First-principles data

crystal, space group, measured, method, formation energy [eV/atom]
La₂AuSi, Amm2, -, SevenNet-0 (machine-learned potential), -0.8
ordered YAl₀.₅Ga₀.₅O₂S, I4mm, -, rev-vdW-DF2, -2.8
Cu₃Ag, I4/mmm, -, r2SCAN, 0.1
Nb₂VSi₂, P4/mbm, -, r2SCAN, -0.7
GaAlO3, R-3, -, PBEsol, -2.5
In₅AlN₃As₃, P3m1, -, PET-OMat-S (machine-learned potential), 0.0
LaGa₆AlN₈, P4̄2m, -, WC, -0.8
Hf₄SiC₂P, P6̄m2, -, PET-OMAD-S (machine-learned potential), -1.0
ordered In₀.₂₅Ga₀.₅Al₀.₂₅Sb, C2/m, -, MACE-MPA-0 (machine-learned potential), 0.0
vacancy-ordered double perovskite cesium hexachlorotitanate, -, "formation enthalpy = -1797 kJ/mol, or -2.069 eV/atom", PET-MAD-S 1.6+D3(BJ) (machine-learned potential), -2.2
LiCrSe₂, R3m, -, r2SCAN+rVV10, -1.1
BaAu₂Sn, R3̄m, -, PBEsol, -0.6
InAl₂, R3̄m, -, LDA, 0.3
BaCaCO₃F₂, P6₃/mmc, -, SevenNet-0 (machine-learned potential), -2.9
CuAuSn, I4mm, -, AM05, 0.0
W3V2C5, P-6m2, -, HSE06, -0.2